DFT results

Cs2CaCd2Se4 [C2/m, monoclinic], (010) in-plane biaxial strain of -3% by PBEsol → volume 29.7 Å3/atom
Hf2TaNbC4 [P2/m] by PET-OMat-S (machine-learned potential) → volume 11.9 Å3/atom